MgSnF6 (R-3): calculated and measured properties

Lattice constant c. Calculations give 13.69 Å with HSE06 and 13.75 Å with r²SCAN. In the lab it is 13.58 Å (LiSbF6 type).

Lattice constant a. Calculations give 5.432 Å with HSE06. In the lab it is 5.31 Å (LiSbF6 type).